Crystal	Symmetry	Theory	Result
LaFeGa3	Pm-3m	r2SCAN meta-GGA	interband ε2 (3 eV) 21; interband ε2 (5 eV) 10
tetragonal HfMgPt2Sb2	I-42d	r2SCAN meta-GGA	formation energy -0.96 eV/atom
monoclinic GaNi4Zn	C2/m	r2SCAN meta-GGA	volume 11.3 Å³/atom
hexagonal B6Ta2Yb	P6/mmm	r2SCAN meta-GGA	unscreened plasma energy of free electrons 3.13 eV; least unscreened plasma energy over polarisations 2.53 eV; lowest plasmon 21.80 eV; sunlight absorbed by an opaque piece 41 %; daylight through a 10 nm film 24 %; width of hyperbolic range 0.00 eV
tetragonal BiIrZn	I4/mmm	r2SCAN meta-GGA	states at Fermi level with spin-orbit coupling 0.39 per eV per atom
tetragonal FeMoTa	P4/nmm	r2SCAN meta-GGA	quadrupole coupling size (Mo) 0.317 MHz; highest NQR line (Mo) 0.095 MHz; field gradient Vzz (Fe) -2.26 ×10²¹ V/m²; field gradient's asymmetry (Fe) 0.00
Hf3RhIr2Al3	P-62m	r2SCAN meta-GGA	absorption of a small sphere in water (400 to 700 nm) 12 μm²/μm³; absorption of a small sphere in water (700 to 1350 nm) 6.3 μm²/μm³
monoclinic Na2OS2Ti	P21/c	r²SCAN shifted to the HSE06 gap	refractive index at 589 nm (along c) 1.98; refractive index at 589 nm (along b) 2.14; refractive index at 589 nm (perpendicular to the bc plane) 2.33